First-principles data

When intermetallic Sr₃Tl₂Sn (Cmmm) is calculated with r2SCAN, the net moment is 0.00 μB per atom.

When intermetallic Tb₂MgGa₂ (100) (P4/mbm) is calculated with r2SCAN, the work function is 3.65 eV.

We ran r2SCAN on the (210) face of titanium niobium arsenide (TiNbAs) (Pnma) and found that its adsorption energy of whole CH4 in r2SCAN is -0.16 eV.

When the (100) face of magnesium zinc oxide (MgZn₃O₄) (Pmn2₁) is calculated with r2SCAN, the surface energy is 1.26 J/m².

We ran HSE06 on Bi₄RhGe₅O₁₈ (P1) and found that its calculated band gap is 2.37 eV.

When Ag32Sn7TcSe32 (Cm) is calculated with r2SCAN+rVV10, the shear modulus is 11 GPa and the Young's modulus is 30 GPa.

We ran r2SCAN on the (110) surface of Nb2W3 (I4/mmm) and found that its work function is 4.64 eV.

We ran PBEsol on titanium copper oxide (Ti₃CuO) (Cmcm) and found that its density is 5.83 g/cm³, its energy above competing phases is 15 meV/atom and its states at Fermi level is 0.77 per eV per atom.

We ran r2SCAN on anti-ThCr2Si2-type Er2BiO2 (I4/mmm) and found that its density is 9.82 g/cm³, its energy above competing phases is -73 meV/atom and its states at Fermi level is 0.11 per eV per atom.

We ran r2SCAN on Ba8SrAu4ReO16 (Pm) (remark: the magnetic order is undecided) and found that its largest atomic moment is 0.46 μB and its magnetisation is 0.02 T.

We ran r2SCAN on Sc₄Si₂N (Immm) and found that its net moment is 0.13 μB per atom.

We ran r2SCAN on manganese iron silicide (Mn₂FeSi) (F4̄3m) and found that its bulk modulus is 136 GPa.